Calculations on interstitial O in amorphous InGaZnO4 (at a site where it rests at charge 0 as a peroxide ion, with O bonded to Ga at 1.95 Å, Ga at 2.16 Å, and O bonded to Zn at 1.99 Å, Ga at 2.03 Å) with r2SCAN meta-GGA (remark: a learned potential made the glass; not checked against measurements, and a related check on crystals missed; a single hole may be bound too weakly; one site in one model; includes a lasting rearrangement of the glass) yield an effective electron–electron correlation energy U of -1.08 eV.

With HSE06 hybrid DFT, we obtain for the SiO2/4H-SiC(11-20) interface with one nearby C atom replaced by Si (4-fold Si-coordinated site in 4H-SiC, 6.8 Å away from interface 2) (remark: one site in one model; this method missed its lab check) an effective electron correlation energy, U_eff, of the defect in charge state +1 of 0.44 eV.